formula & space group & theory & result \\
\hline
orthorhombic ordered Mg$_{1.5}$Zn$_{1.5}$Ag & Pmmm, No. 47 & DFT-r2SCAN & reflectance at a wavelength of 450 nm 80 %; reflectance at a wavelength of 550 nm 81 %; reflectance at a wavelength of 633 nm 79 %; reflectance at a wavelength of 650 nm 79 % \\
Cs3AgCr2O8 & P-3m1 & r2SCAN shifted to the HSE06 gap & RI (long-wavelength limit) 1.94; ε$_{inf}$ 3.75; real refractive index (589 nm) 2.00; optical birefringence (λ → ∞) 0.003; double refraction for 589 nm light 0.009; Abbe number (ν$_{d}$) 20 \\